DFT results

BaAg2SnS4 (space group I222), -3.6% uniaxial strain along [010], other dimensions held
functional: MACE-MPA-0 (machine-learned potential)
lowest zone-center optical phonon frequency (negative if imaginary): 44.93 cm-1

In2Al3As3P2 (space group Imm2)
functional: DFT (PBEsol)
lowest zone-center optical phonon frequency (negative if imaginary): 52.25 cm-1

BaLa2Cu (space group P4mm)
functional: DFT (PBEsol)
lowest zone-center optical phonon frequency (negative if imaginary): 47.09 cm-1

Mo2SSeTe2 (space group R3m), +2.4% biaxial strain in the (0001) plane
functional: rVV10
lowest zone-center optical phonon frequency (negative if imaginary): 26.21 cm-1

Nb2VMn3 (space group P4/mmm)
functional: HSE06 hybrid DFT
lowest zone-center optical phonon frequency (negative if imaginary): 118.7 cm-1

NiCo2Ga3 (space group P4/mmm)
functional: PET-OMat-S (machine-learned potential)
lowest zone-center optical phonon frequency (negative if imaginary): 104.3 cm-1

Fe2P-type Pd2Ge, (0001) in-plane biaxial strain of -1%
functional: DFT (PBEsol)
lowest zone-center optical phonon frequency (negative if imaginary): 61.22 cm-1

AlGeSb (space group R-3m)
functional: PET-OMAD-S (machine-learned potential)
remark: metallic, and in good metals electrons carry most of the heat; the lattice part leaves out scattering by electrons, so may be too high
lowest zone-center optical phonon frequency (negative if imaginary): 42.17 cm-1
direction-averaged lattice contribution to the thermal conductivity at 300 K: 14.06 W/mK
phonon thermal conductivity κ_ph in the plane normal to c at 300 K: 14.52 W/mK
κ_L along the c axis at 300 K: 13.14 W/mK
isotopically pure lattice thermal conductivity κ_pure at 300 K, averaged over x, y and z: 14.50 W/mK

MgCd3S2Se2 (space group R3m)
functional: r2SCAN meta-GGA
lowest zone-center optical phonon frequency (negative if imaginary): 29.51 cm-1

Hf3SiO8 (space group I-42m)
functional: PET-OMAD-S (machine-learned potential)
lowest zone-center optical phonon frequency (negative if imaginary): 92.30 cm-1

Bi4As2Se3 (space group P-3m1), ε_[1-100] = -1%, uniaxial
functional: SevenNet-l3i5+D3(BJ) (machine-learned potential)
lowest zone-center optical phonon frequency (negative if imaginary): 29.27 cm-1

Ba3Mg2Zn (space group P4/mmm)
functional: DFT (PBEsol)
lowest zone-center optical phonon frequency (negative if imaginary): 49.67 cm-1

TiIrCoAl (space group F-43m), under an applied pressure of 4 GPa
functional: r2SCAN meta-GGA
lowest zone-center optical phonon frequency (negative if imaginary): 200.4 cm-1

ordered Sn0.2Ge0.8 (space group R3m), under an applied pressure of 3 GPa
functional: DFT (PBEsol)
lowest zone-center optical phonon frequency (negative if imaginary): 33.57 cm-1

NiTaF6 (space group Fm-3m)
functional: DFT (PBEsol)
remark: doubtful
lowest zone-center optical phonon frequency (negative if imaginary): -70.51 cm-1

CuAuSn (space group I4/mmm), +4.5% uniaxial strain along [110]
functional: HSE06 hybrid DFT
lowest zone-center optical phonon frequency (negative if imaginary): 31.53 cm-1

PdPbF6 (space group R-3), (0001) in-plane biaxial strain of -1%
functional: PET-MAD-S 1.6+D3(BJ) (machine-learned potential)
lowest zone-center optical phonon frequency (negative if imaginary): 85.47 cm-1

MgScIrRh (space group F-43m)
functional: DFT (PBEsol)
lowest zone-center optical phonon frequency (negative if imaginary): 146.9 cm-1
λ: 0.154
electron mean free path λ (300 K): 22.39 nm

hexagonal boron nitride, sheared by +4.5% between the [1-100] and [0001] axes
functional: GFN1-xTB (tight binding)
lowest zone-center optical phonon frequency (negative if imaginary): 10.86 cm-1

Zn4S3Se (space group Pmn21)
functional: Stillinger-Weber (force field)
lowest zone-center optical phonon frequency (negative if imaginary): 87.99 cm-1

IrNi2Ag (space group R-3m)
functional: PET-OMat-S (machine-learned potential)
lowest zone-center optical phonon frequency (negative if imaginary): 64.38 cm-1

Hg2Zn4S3Se3 (space group P3m1), ε_[0001] = -2%, uniaxial
functional: HSE06 hybrid DFT
lowest zone-center optical phonon frequency (negative if imaginary): 22.32 cm-1

IrAg2CuAl4 (space group P3m1), ε_[11-20] = +0.8%, uniaxial
functional: PET-MAD-S 1.6 (machine-learned potential)
lowest zone-center optical phonon frequency (negative if imaginary): 42.87 cm-1

NiAs-type AuSn, ε_[1-100] = +3%, uniaxial
functional: PBEsol+SOC
lowest zone-center optical phonon frequency (negative if imaginary): 50.71 cm-1